With HSE06, we obtain for a substitutional Ti impurity at the Mg site next to a Mg monovacancy in MgO (space group Fm-3m, no. 225) (charge +1, spin 1/2, about Cs symmetry, nucleus: O with 6 Mg at 2.08 to 2.14 Å, 2.94 Å from the atom with the most spin, mean of 2 alike) (remark: HSE06, which gave the structure, may spread the hole too far) an isotropic ¹⁷O hyperfine constant A_iso of -2.11 MHz, a ¹⁷O anisotropic hfi parameter (A∥ − a)/2 of -4.98 MHz, a ¹⁷O quadrupole coupling constant of -0.72 MHz, a η of 0.56, a local spin population from Voronoi analysis of 0.027 electrons and a net s-electron spin within the atom's projector augmented-wave sphere of 0.001 electrons.